Computed values

hexagonal CaPb2P2 in P63/mmc / r2SCAN+rVV10 / static dielectric constant κ: 14.6
hexagonal Be3WN4 in P63mc / DFT-r2SCAN / net spin moment: 0.00 μB/atom
orthorhombic CsNa2 in Imma / DFT-r2SCAN / r2SCAN electron-phonon resistivity at room temperature in the lowest-resistivity direction: 35.37 μΩ cm / resistivity ratio of the least conductive to the most conductive direction at the r2SCAN level: 1.22 / phonon-limited resistivity at 77 K from the Ziman formula (r2SCAN): 8.83 μΩ cm / r2SCAN phonon-limited TCR at room temperature: 0.339 % per K / Drude mean free time of electrons at room temperature from the r2SCAN functional: 17.6 fs / Drude plasma frequency calculated with r2SCAN: 2.69 eV
rhombohedral Li3BaCu2Si2 in R-3m, wavelength: 633, thickness: 10 / r2SCAN, for the best-conducting or the mean polarisation / lowest plasmon energy (best-conducting or mean polarization): 2.78 eV
Ca2CeO2F4 in P-3m1 / DFT-HSE06 / calculated direct gap Eg^dir: 4.08 eV
HfCoSi in Pnma / DFT-r2SCAN / ρ_calc: 10.25 g/cm³ / decomposition energy ΔEd (compound minus competing phases): -50 meV/atom / crystal binding energy relative to isolated atoms: 6.06 eV per atom / electronic DOS g(EF): 0.40 per eV per atom
anatase-type SnO2 / r2SCAN+rVV10 / lowest optic-mode frequency ω_opt,min: 154 cm⁻¹ / top of the phonon spectrum at Γ with the LO–TO correction applied: 760 cm⁻¹ / total bandwidth of hyperbolic dispersion: 327 cm⁻¹
tetragonal Rb2BiInBr6 in I4/m / r2SCAN with spin-orbit coupling / spin splitting at the top of the valence band with the r2SCAN meta-GGA: 0.000 meV / r2SCAN Rashba coefficient αR at the valence band maximum: 0.00 eV Å / CB-edge spin splitting Δc from r2SCAN: 0.000 meV / Rashba coupling strength αR at the bottom of the conduction band in r2SCAN: 0.00 eV Å / ΔE_valley (VBM, r2SCAN): 0.000 meV
cubic CaYCdTl in F-43m / DFT-r2SCAN / heat of formation: -0.46 eV per atom
KSbTe in P4/nmm / r2SCAN+rVV10 / ρ_calc: 4.48 g/cm³ / decomposition energy ΔEd (compound minus competing phases): 263 meV/atom / crystal binding energy relative to isolated atoms: 2.53 eV per atom / electronic DOS g(EF): 0.33 per eV per atom
β-GaSe in P63/mmc / DFT-r2SCAN / electron density-of-states effective mass: 0.29 mₑ / smallest principal value of the conduction-band effective mass tensor: 0.23 mₑ / maximum directional electron effective mass: 0.25 mₑ / vertical energy gap from the conduction band edge to the next band up: 0.96 eV / valence-band DOS effective mass: 0.62 mₑ / effective hole mass mh* along the direction of smallest mass: 0.14 mₑ [measured: electron mass 1.6 m_e (hexagonal, along c), hole mass 0.8 m_e (hexagonal, in the basal plane)]
CsYSe2 in R-3m / r2SCAN+rVV10 / net spin moment: 0.00 μB/atom